| Compound | Symmetry | Case | expt. | Method | Theoretical band gap [eV] |
|---|---|---|---|---|---|
| V₆O | P-31m | lattice fixed to that of Fe₆O | - | HSE | 0.00 |
| Na2BrI | Imma | - | - | HSE12 | 4.85 |
| WMoO₆ | - | atomically thin sheet, under an in-plane biaxial strain of +0.8% | - | HSE12s | 3.06 |
| HfPd₂In | P4/mmm | uniaxial [100] strain of +1.5% | unstrained HfPd2In (Heusler, Fm-3m): band gap 0 eV (a metal, no gap) | r²SCAN | 0.00 |